Ba4ZnIn2 in I4/mmm, Al substituting for In, 1 in 8 / PBEsol / substitution energy 0.8 eV
orthorhombic Hf4TiZr3 in Pmn21, W atom occupying a Zr lattice site (site 1 of 2), 1 of 12 replaced / PBEsol / substitution energy 1.2 eV